EtSH adsorbed on TiN(111), with a full layer of O in the places of the next N, coverage 1.08 per nm², intact; vdW-DF2 (remark: the slab relaxes otherwise than in r2SCAN+rVV10; an idealized termination); shortest S-Ti bond length between adsorbate and surface: 2.58 Å
H2S adsorbed on bare Ti(0001), coverage 0.84 per nm², intact; vdW-DF2 (remark: at best metastable, as a reacted form is lower in r2SCAN+rVV10); shortest S-Ti bond length between adsorbate and surface: 2.58 Å
H2S on an initially clean (100) surface of TiC, coverage 0.82 per nm², intact; RPBE (remark: at best metastable, as a reacted form is lower in r2SCAN+rVV10); shortest S-Ti bond length between adsorbate and surface: 2.92 Å
BuSH adsorbed on bare C54-TiSi2(001), coverage 0.64 per nm², intact; rev-vdW-DF2 (remark: the thin slab distorts; the surface is metastable, as it has a lower form); shortest S-Ti bond length between adsorbate and surface: 2.56 Å
HexSH adsorbed on hydroxylated anatase TiO2(001), with 4.7 terminal OH per nm², coverage 0.78 per nm², intact; r2SCAN+rVV10 (remark: the real surface's reconstruction is left out); shortest S-Ti bond length between adsorbate and surface: 2.74 Å